At the DFT-HSE06 level, phosphorus-site selenium in cerium ruthenium phosphide CeRu₂P₂ [I4/mmm] (substituted fraction x = 1/10) shows a N(E) within ~0.4 eV of EF of 0.379 states/eV per atom.
According to optB88-vdW, Hf substituting for Ca in CaMg3 [P63/mmc] (1 in 12) has a N(E) within ~0.4 eV of EF of 0.634 states/eV per atom.
According to OFR2, titanium-site tungsten (site 2 of 2) in zirconium titanium nitride ZrTi₄N₂ [R3̄m] (substituted fraction x = 1/16) has a N(E) within ~0.4 eV of EF of 0.881 states/eV per atom.
According to DFT-PBEsol, tellurium-site bismuth in CdAg₂SiSe₂Te₂ [Fmm2] (substituted fraction x = 1/8) has a N(E) within ~0.4 eV of EF of 0.107 states/eV per atom.
According to HSEsol, neutral bismuth on the calcium site (site 2 of 2) in calcium bismuth antimonide Ca₈BiSb₅ [I4̄] (calculated in a cell of 28 atoms) has a N(E) within ~0.4 eV of EF of 0.475 states/eV per atom.
According to DFT-PBEsol, neutral aluminum on the copper site (next to 6 Al, 2 Au and 4 Cu) in Au-Cu-Al compound AuCu₃Al₂ [C2/c] (calculated in a cell of 48 atoms) has a N(E) within ~0.4 eV of EF of 0.233 states/eV per atom.
At the DFT-r2SCAN level, a neutral Sn vacancy (4-fold site) in PdAu3In3Sn3 [P3m1] (30-atom cell) (remark: doubtful) shows a N(E) within ~0.4 eV of EF of 0.361 states/eV per atom.
According to r2SCAN+rVV10, platinum-site palladium in Zr-Pt-In compound ZrPtIn₅ [P4/mmm] (substituted fraction x = 1/4) has a N(E) within ~0.4 eV of EF of 0.423 states/eV per atom.
At the DFT-r2SCAN level, a neutral vacant silver site (5-fold site) in Ba-Ag-In compound BaAg₃In₄ [P4/mmm] (calculated in a cell of 32 atoms) shows a N(E) within ~0.4 eV of EF of 0.414 states/eV per atom.
At the r2SCAN+D3(BJ) level, P substituting for S (site 3 of 3) in Pt2S3 [C2/m] (1 in 18) shows a N(E) within ~0.4 eV of EF of 0.213 states/eV per atom.
At the r2SCAN+D3(BJ)-ATM level, tin-site gallium in Ta-V-Sn compound Ta₂V₃Sn [P6₃/mmc] (16.7% Ga substitution) shows a N(E) within ~0.4 eV of EF of 1.070 states/eV per atom.
According to optB88-vdW, yttrium-site calcium (16-fold site) in Y-Ru-Ga compound Y₃Ru₃Ga₈ [C2/m] (substituted fraction x = 1/6) has a N(E) within ~0.4 eV of EF of 0.517 states/eV per atom.
At the rVV10 level, a neutral bismuth self-interstitial in zirconium bismuth antimonide Zr₆BiSb [Pm3̄] (calculated in a cell of 32 atoms) shows a N(E) within ~0.4 eV of EF of 1.079 states/eV per atom.
According to DFT-PBEsol, a neutral In interstitial in RhIn4 [P2/m] (30-atom cell) has a N(E) within ~0.4 eV of EF of 0.492 states/eV per atom.
At the DFT-HSE06 level, a neutral Ba vacancy in Ba2Ga3Sn5 [P-4m2] (30-atom cell) shows a N(E) within ~0.4 eV of EF of 0.351 states/eV per atom.
At the r2SCAN+D3(BJ)+SOC level, a neutral platinum self-interstitial in hafnium tantalum platinum sulfide HfTa₂Pt₂S₁₀ [P1̄] (calculated in a cell of 30 atoms) shows a N(E) within ~0.4 eV of EF of 0.298 states/eV per atom.
According to rev-vdW-DF2, neutral magnesium on the indium site in Ca-Mg-In compound Ca₃Mg₃In₂ [P6̄2m] (calculated in a cell of 24 atoms) has a N(E) within ~0.4 eV of EF of 0.683 states/eV per atom.
According to GFN1-xTB (tight binding), ordered Sn₀.₁₂₅Ge₀.₇₅Si₀.₁₂₅ [Cm] has a N(E) within ~0.4 eV of EF of 0.091 states/eV per atom.
According to DFT-HSE06, titanium-site niobium in hafnium titanium antimonide Hf₃Ti₂Sb₃ [P6₃/mcm] (25% Nb substitution) has a N(E) within ~0.4 eV of EF of 0.626 states/eV per atom.
At the DFT (LDA) level, aluminum-site tin (next to 10 Al and 3 Co) in Co-Al compound Co₂Al₅ [P6₃/mmc] (substituted fraction x = 1/20) shows a N(E) within ~0.4 eV of EF of 0.292 states/eV per atom.
At the MS-B86bl level, the hafnium zirconium carbide Hf₄Zr₃C₇ [R3̄m] shows a N(E) within ~0.4 eV of EF of 0.145 states/eV per atom.
According to OFR2, a neutral vacant magnesium site in Mg-Ga compound MgGa₅ [R32] (calculated in a cell of 24 atoms) has a N(E) within ~0.4 eV of EF of 0.374 states/eV per atom.
At the r2SCAN-L level, Al₅InP₄Sb₂ [P3m1] (remark: doubtful: the average over energy may be far from the value at the Fermi level itself, and can even change the other way) shows a N(E) within ~0.4 eV of EF of 0.086 states/eV per atom.
According to DFT-HSE06, AuBe5-type Pt₅U has a N(E) within ~0.4 eV of EF of 0.878 states/eV per atom, a spin polarization ratio near the Fermi energy of 54.93 % and a maximum site-projected spin moment of 1.969 Bohr magnetons.
At the optB86b-vdW level, the Hf-Zr-Al compound Hf₂Zr₂Al₃ [Cmmm] shows a N(E) within ~0.4 eV of EF of 0.576 states/eV per atom.
At the DFT-r2SCAN level, the Ni-Au-Cu compound NiAu₄Cu₂ [I4/mmm] shows a N(E) within ~0.4 eV of EF of 0.440 states/eV per atom.
According to rVV10, a neutral Mo-on-Ti antisite (site 1 of 2) in Ti2WMoS8 [Pmm2] (24-atom cell) has a N(E) within ~0.4 eV of EF of 0.548 states/eV per atom.
At the AM05 level, carbon-site silicon (next to 6 Hf) in hafnium tantalum carbide Hf₂Ta₄C₅ [C2/m] (substituted fraction x = 1/15) shows a N(E) within ~0.4 eV of EF of 0.340 states/eV per atom.
According to DFT-r2SCAN, the Ag-Cu-Al compound Ag₂CuAl [P4mm] has a N(E) within ~0.4 eV of EF of 0.243 states/eV per atom.
According to r2SCAN+SOC, a neutral Sc-on-Mg antisite in Mg3Sc3Rh2 [P-62m] (24-atom cell) has a N(E) within ~0.4 eV of EF of 0.723 states/eV per atom.
According to BEEF-vdW, Ge substituting for Al (site 3 of 3) in Ca2MgAu3Al4 [C222] (1 in 12) has a N(E) within ~0.4 eV of EF of 0.487 states/eV per atom.
At the DFT-HSE06 level, a neutral vacant arsenic site in calcium copper arsenide CaCu₆As₂ [P4/mmm] (calculated in a cell of 36 atoms) shows a N(E) within ~0.4 eV of EF of 0.219 states/eV per atom.